Within DFT (PBEsol), GeSi7C2 (Imm2) (at 1.5 GPa) is found to have a calculated band gap of 0.00 eV. Within PET-OMAD-S (machine-learned potential), tetragonal La2 Pb4 Pt3 Rh1 (P-4m2) is found to have a lowest zone-center optical phonon frequency (negative if imaginary) of -40.37 1/cm. Within TM, Be3Zn4S5Se2 (R3m) is found to have a calculated lowest direct bandgap of 2.730 eV. hexagonal Au1 Bi1 O2 (P6_3/mmc) was studied in DFT (r2SCAN), where its cell volume per atom equals 18.5 Å³ per atom. Within DFT (r2SCAN), In5SnSb2AsTe (P1) (+2% biaxial strain in the (001) plane) is found to have an E(ε) − E(0) of 5.599 meV atom⁻¹ and an average in-plane normal stress (+ tensile, − compressive) of 1.315 GPa. δ-Pd2Al3 (+2% axial strain in the [1-100] direction) was studied in DFT-LDA, where its D(E) averaged from about 0.2 eV below to about 0.2 eV above E_F equals 0.235 states/eV per atom. tetragonal Al4 As2 N1 P1 (P-4m2) was studied in GFN1-xTB (tight binding), where its cell volume per atom equals 18.7 Å³ per atom. Within hybrid DFT (HSE06), monoclinic Ag2 In1 Sb1 Te4 (C2) is found to have a D_calc of 5.569 g/cm³, a nearest-neighbor distance averaged over all atoms of 2.834 Å, a lattice parameter a of 9.330 Å, a unit cell dimension b of 13.18 Å, a c of 6.599 Å and a conventional unit cell angle β of 135.0 deg.